Calculated properties

Crystal, Symmetry, Case, Theory, Remark, Result
cubic Sc2O3, Ia-3, "F on O's site, charge -1, atom: Sc with 5 O at 2.04 to 2.26 Å and 1 F at 2.60 Å, 2.6 Å from the defect", PBEsol ΔSCF on r²SCAN geometries, "such values missed their lab check, which had only other elements", Sc 2p XPS chemical shift vs. the equivalent site in the defect-free crystal -2.02 eV; Sc 2p core-level shift with respect to the site-averaged pristine bulk value -2.04 eV
aqueous cleavage of the Ge-Si bond of Ge(OSiH3)2(SiH3)-SiH3 (a cluster model of SiGe under its native oxide) by F⁻, -, "associative pathway, 3 additional explicit waters, etchant concentration 1 mol/L", r²SCAN-D4/SMD//B3LYP-D4, "this method missed its lab check; B3LYP-D4 and ωB97M-V disagree, so the saddle may be misplaced; ωB97M-V's barriers for Ge and SiGe are far above those from measured etch rates", largest free energy barrier at 25 °C measured from the reactants or any preceding minimum 132.1 kJ mol⁻¹; per-bond log10 TST rate (rate in s⁻¹) for 1 M etchant at T = 25 °C -10.4
ruthenium, "P6_3/mmc, No. 194", "isolated [2-1-10] wire in vacuum, 0.94 nm in diameter,, periodic cell containing 14 atoms", r2SCAN, -, proportion of bulk bonds up to 3.17 Å long missing from the unrelaxed as-cut structure 25 %; share of atoms with fewer nearest neighbours than in the bulk (ideal cut) 71 %
4H-SiC (P63mc) with Sb on 2.08% of the Si sites (1.0×10²¹ cm⁻³), -, "periodic array of neutral dopants, site beside 4 C (hexagonal), at the undoped r2SCAN lattice, site symmetry 3m", r2SCAN, "not checked against measurements; another form is close in energy, and other methods may prefer it", eigenstrain along the c axis 0.340 %; strain normal to the c axis if the cell were allowed to relax 0.309 %; linear lattice dilation per unit dopant density 3.17 Å^3; computed strain-only band gap change ΔEg on doping -0.001 eV
amorphous indium gallium zinc oxide with an atomic ratio of In:Ga:Zn = 1:4:1, -, "O atom (bonded to 3 Ga; 2.98 Å from the defect) at an O vacancy (charge +2; the missing O was bonded to 3 Ga; nearest metals Ga at 1.8 Å, Ga at 2.1 Å, Ga at 2.3 Å, In at 2.8 Å and Ga at 3.3 Å)", r2SCAN, such values missed their lab check; a learned potential made the glass; includes a lasting rearrangement of the glass, ¹⁷O NMR quadrupolar coupling parameter C_Q 6.05 MHz; EFG tensor asymmetry 0.54
CH3CO* → CH3C* + O* on Mo(321), -, -, harmonic transition-state theory on RPBE//rev-vdW-DF2, -, base-10 logarithm of the forward reaction rate constant in s⁻¹ at 200 °C 10.0; base-10 logarithm of the forward reaction rate constant in s⁻¹ at 300 °C 10.5; base-10 logarithm of the forward reaction rate constant in s⁻¹ at 400 °C 10.9; log10 of the reverse reaction rate per site in s⁻¹ at unit coverages and 300 °C -0.3
amorphous indium gallium zinc oxide with an atomic ratio of In:Ga:Zn = 5:1:3, -, "In atom (bonded to 5 O; to 6 O without the defect; 2.38 Å from the defect) at an O vacancy (charge 0; the missing O was bonded to 3 In; nearest metals In at 2.0 Å, Zn at 2.2 Å, In at 2.4 Å, In at 2.5 Å and In at 2.9 Å)", HSE06 on r²SCAN geometries, "such values missed their lab check, which had only other elements; a learned potential made the glass; the structure isn't a minimum in HSE06; it may ionize in a larger cell", C_Q (e²qQ/h) of ¹¹⁵In 261 MHz
α-cristobalite SiO2 cut along the (101) plane and hydroxylated to 4.9 Q³ Si–OH groups per nm², -, "etch step (*O)3SiF + NH3(g) → (*O)2SiF(NH2) + *OH (NH3 breaking the Si-O back bond), lateral cell size: 1.63 nm²", r²SCAN+rVV10, -, "pre-reaction highest occupied energy level of the slab with respect to vacuum -8.21 eV; position of the slab's lowest empty level prior to reaction, with the vacuum level set to zero -1.53 eV; μ⊥(products adsorbed) − μ⊥(initial surface) per cell, positive toward the vacuum 0.41 e Å"